Computed values

bare Al(111), O atom (bonded to 3 Al of the surface) of adsorbed atomic O, coverage 0.91 per nm² by r2SCAN+rVV10 => oxygen–aluminum bond distance to the surface 1.84 Å, Δz above the uppermost heavy atom of the adsorbate-free surface 0.8 Å
AlN(10$\bar{1}$0) with one OH adsorbed at each top-layer Al site and one H at each top-layer N site, surface O atom (bonded to Al, and to Si of the adsorbate; level with the adsorbate-free surface's top heavy atom) beside reacted SiCl4 (split into Cl3Si (on O) and Cl (with no bond to the surface)), coverage 1.08 per nm² by r2SCAN+rVV10 (remark: the surface is metastable, as it has a lower form; other products may be lower) => bonded O–Al distance 1.72 Å, O(surface)-Si(adsorbate) bond distance 1.59 Å
clean α-Al$_{2}$O$_{3}$(0001), surface O atom (bonded to Al, and to Si of the adsorbate; 1.0 Å above the adsorbate-free surface's top heavy atom) beside reacted SiHCl3 (split into Cl2HSi (on Al and O) and Cl (on Al)), coverage 0.73 per nm² by r2SCAN+rVV10 (remark: other products may be lower) => bonded O–Al distance 1.84 Å, O(surface)-Si(adsorbate) bond distance 1.58 Å